First-principles data

LaRhAsF (space group P4/nmm) / rVV10 / calculated band gap: 0.00 eV
Ti3MoRh2 (space group P-3m1), (10-10) surface, 11.3 Å film / HSE / calculated band gap: 0.00 eV
SrPtIn (space group P213), (001) surface, 10.5 Å film / HISS / calculated band gap: 0.00 eV
AcHO2 (space group P21/m), (010) surface, 12.2 Å film / HSE / calculated band gap: 3.73 eV